Calculated properties

1. Hf3ZrS8 [Cm]: r2SCAN+D3(BJ) ΔE_f -1.88 eV atom⁻¹
2. GeBiGaTe4 [R3m], nanosheet, 1 layer: rev-vdW-DF2 ΔE_f -0.10 eV atom⁻¹
3. Ba4SeSTe2 [Pmm2]: DFT (PBEsol) ΔE_f -1.92 eV atom⁻¹
4. Li4V4Os4SnPb3 [P-43m]: PET-MAD-S 1.6+D3(BJ) (machine-learned potential) ΔE_f 0.10 eV atom⁻¹
5. RbLiSnCl6 [P312]: AM05 ΔE_f -1.45 eV atom⁻¹
6. La2YRhPd2Sn3 [Amm2]: BEEF-vdW (remark: doubtful: it includes the strain energy of another functional's geometry) ΔE_f -0.90 eV atom⁻¹
7. Cu2VSeS3 [Cm]: r2SCAN+D3(BJ) ΔE_f -0.58 eV atom⁻¹
8. ScFe2SiC [Cmcm]: rev-vdW-DF2 (remark: doubtful: it includes the strain energy of another functional's geometry) ΔE_f -0.57 eV atom⁻¹
9. ScHfZrAl3 [Imm2]: PET-OMAD-S (machine-learned potential) ΔE_f -0.43 eV atom⁻¹
10. Ta2PdAl3 [P63/mmc]: PET-OMAD-S (machine-learned potential) ΔE_f -0.52 eV atom⁻¹
11. RuPd3Si4 [Pm]: r2SCAN meta-GGA ΔE_f -0.57 eV atom⁻¹
12. GaIn5P3Sb3 [Pmm2]: TM ΔE_f -0.08 eV atom⁻¹
13. Pb3Sn2Se5 [Immm]: DFT (PBEsol) ΔE_f -0.50 eV atom⁻¹
14. La4Zn8In3Ga [Fmm2]: SevenNet-0 (machine-learned potential) ΔE_f -0.42 eV atom⁻¹
15. RuCu2Al3 [P4/mmm]: DFT (PBEsol) ΔE_f -0.42 eV atom⁻¹
16. UOS [P4/nmm]: DFT (PBEsol) ΔE_f -2.39 eV atom⁻¹
17. RuCo2Ni [R3m]: r2SCAN meta-GGA (remark: doubtful) ΔE_f 0.14 eV atom⁻¹
18. AgAsO3 [R-3]: DFT-LDA (remark: doubtful: it includes the strain energy of another functional's geometry) ΔE_f -1.17 eV atom⁻¹
19. BiSbIn2O6 [R3]: HSE06 hybrid DFT ΔE_f -1.39 eV atom⁻¹
20. Sr2CuS3 [Immm]: vdW-DF-C09 ΔE_f -1.71 eV atom⁻¹
21. Fe2InGa3Se8 [C2]: r2SCAN meta-GGA (remark: doubtful: it includes the strain energy of another functional's geometry) ΔE_f -0.59 eV atom⁻¹
22. Ti2Co2Pd [P4/mbm]: r2SCAN+rVV10 ΔE_f -0.32 eV atom⁻¹
23. beta-Li3TaO4 [C2/c]: SevenNet-0 (machine-learned potential) ΔE_f -2.53 eV atom⁻¹
24. SnHfGe2O7 [C2]: DFT (PBEsol) ΔE_f -2.10 eV atom⁻¹
25. MoWPt6Cu4 [I4/mmm]: rev-vdW-DF2 (remark: doubtful: it includes the strain energy of another functional's geometry) ΔE_f -0.23 eV atom⁻¹
26. AuSn2Sb [R3m]: r2SCAN meta-GGA ΔE_f 0.02 eV atom⁻¹
27. Ta2Sn [I4/mmm]: DFT (PBEsol) ΔE_f -0.06 eV atom⁻¹
28. In3Ga3As2Sb4 [C222]: SevenNet-l3i5 (machine-learned potential) ΔE_f 0.03 eV atom⁻¹
29. RaMnSbF [P4/nmm]: HSE06 hybrid DFT (remark: not the ground state; doubtful: it includes the strain energy of another functional's geometry) ΔE_f -1.83 eV atom⁻¹
30. Sn4GeSSe9 [Cm]: optB88-vdW (remark: doubtful: it includes the strain energy of another functional's geometry) ΔE_f -0.25 eV atom⁻¹
31. MnVSb2O8 [Cmmm]: DFT (PBEsol) ΔE_f -1.68 eV atom⁻¹
32. Ba2Au4ZnGe3 [P-4m2]: mBEEF (remark: doubtful: it includes the strain energy of another functional's geometry) ΔE_f -0.64 eV atom⁻¹